CHCH(C)O* on Mo(111); rev-vdW-DF2; nearest-neighbour C_ads–Mo_surf distance: 2.11 Å; nearest-neighbour O_ads–Mo_surf distance: 2.09 Å; maximum C-C bond length within the adsorbate: 1.52 Å; longest C-H bond length in the adsorbate: 1.11 Å; C–O bond length in the adsorbate: 1.54 Å